Calculated properties

Crystal & Symmetry & Functional & Result \\
\hline
Zn$_2$Ni$_3$SbO$_8$ & R$\bar{3}$m & r²SCAN, with independent particles & Im(ñ) of the film at 193 nm 0.93; refractive index n of the film at 193 nm 1.82 \\
Cu$_2$O & Pn$\bar{3}$m & r²SCAN with the gap of HSE06, with independent particles & Im(ñ) of the film at 193 nm 1.82; refractive index n of the film at 193 nm 1.25 \\
TaW & Fd$\bar{3}$m & r²SCAN, with independent particles & Im(ñ) of the film at 193 nm 3.56; refractive index n of the film at 193 nm 1.63; thickness giving an optical density (OD) of 3 at a wavelength of 193 nm 29 nm \\
NaBa$_2$O & Cmme & r²SCAN+rVV10, with independent particles & Im(ñ) of the film at 193 nm 0.49; refractive index n of the film at 193 nm 1.20; thickness giving an optical density (OD) of 3 at a wavelength of 193 nm 222 nm \\
Ba$_2$HfTiO$_6$ & P4mm & r²SCAN with the gap of HSE06, with independent particles & Im(ñ) of the film at 193 nm 0.69; refractive index n of the film at 193 nm 2.06 \\
Ni3Sn-type Ti$_3$In & - & r²SCAN, with independent particles & Im(ñ) of the film at 193 nm 2.11; refractive index n of the film at 193 nm 1.88; thickness giving an optical density (OD) of 3 at a wavelength of 193 nm 50 nm \\
orthorhombic YCrO$_3$ & - & r²SCAN with the gap of HSE06, with independent particles & Im(ñ) of the film at 193 nm 0.34; refractive index n of the film at 193 nm 2.55 \\
GeSb2Te4 & R3m & r²SCAN+rVV10 with the gap of HSE06, with independent particles & Im(ñ) of the film at 193 nm 1.59; refractive index n of the film at 193 nm 1.24 \\
Ag$_2$Mg$_2$F$_7$ & Fd$\bar{3}$m & r²SCAN, with independent particles & Im(ñ) of the film at 193 nm 0.19; refractive index n of the film at 193 nm 1.53 \\
half-Heusler ScPtSb & F$\bar{4}$3m & r²SCAN+rVV10 with the gap of HSE06, with independent particles & Im(ñ) of the film at 193 nm 2.43; refractive index n of the film at 193 nm 2.18 \\
Gd$_5$Ru$_2$O$_{12}$ & C2/m & r²SCAN with the gap of HSE06, with independent particles & Im(ñ) of the film at 193 nm 0.71; refractive index n of the film at 193 nm 2.50 \\
fluorite HfO$_2$ & - & r²SCAN with the gap of HSE06, with independent particles & Im(ñ) of the film at 193 nm 0.33; refractive index n of the film at 193 nm 2.94 \\